First-principles data

r2SCAN+U predicts that K$_{2}$Cr(CO$_{3}$)(PO$_{4}$) (P2$_{1}$/m, no. 11) has an electrons per atom (filled shells, P 3p) of 1.1, a band centre from the valence band top (filled shells, P 3p) of -5.40 eV, an electrons per atom (filled shells, O 2p) of 5.0 and a band centre from the valence band top (filled shells, O 2p) of -3.18 eV.
r2SCAN predicts that Mg3PtGa (P21/c) has an electrons per atom (filled shells, Pt 5d) of 9.5, a band centre from the Fermi level (filled shells, Pt 5d) of -3.56 eV, an electrons per atom (filled shells, Ga 4s) of 1.5, a band centre from the Fermi level (filled shells, Ga 4s) of -6.23 eV, an electrons per atom (filled shells, Ga 4p) of 3.1 and a band centre from the Fermi level (filled shells, Ga 4p) of -2.66 eV.
r2SCAN predicts that YZn3Ga (I4mm) has an electrons per atom (filled shells, Ga 4p) of 3.3 and a band centre from the Fermi level (filled shells, Ga 4p) of -2.73 eV.
r2SCAN+rVV10 gives C$_{12}$H$_{26}$N$_{6}$O$_{8}$ (P$\bar{1}$, no. 2) an electrons per atom (filled shells, C 2p) of 2.4, a band centre from the valence band top (filled shells, C 2p) of -4.60 eV, an electrons per atom (filled shells, H 1s) of 0.6, a band centre from the valence band top (filled shells, H 1s) of -5.64 eV, an electrons per atom (filled shells, O 2p) of 4.7 and a band centre from the valence band top (filled shells, O 2p) of -2.80 eV.
r2SCAN predicts that GdCrON (Pca2$_{1}$, no. 29) has an electrons per atom (filled shells, O 2p) of 4.9, a band centre from the valence band top (filled shells, O 2p) of -4.91 eV, an electrons per atom (filled shells, N 2p) of 4.2 and a band centre from the valence band top (filled shells, N 2p) of -3.51 eV.
r2SCAN+rVV10 gives SnAs$_{4}$Se$_{7}$ (P$\bar{3}$m1, no. 164) an electrons per atom (filled shells, Se 4p) of 4.3 and a band centre from the valence band top (filled shells, Se 4p) of -3.15 eV.
r2SCAN predicts that La2Ti2O5Se2 (C2/m) has an electrons per atom (filled shells, La 5d) of 1.5, a band centre from the valence band top (filled shells, La 5d) of -3.31 eV, an electrons per atom (filled shells, La 4f) of 0.2, a band centre from the valence band top (filled shells, La 4f) of -2.13 eV, an electrons per atom (filled shells, Ti 3d) of 2.0 and a band centre from the valence band top (filled shells, Ti 3d) of -4.79 eV.
r2SCAN gives GaTa2F11 (Ibam) an electrons per atom (filled shells, F 2p) of 5.5 and a band centre from the valence band top (filled shells, F 2p) of -4.11 eV.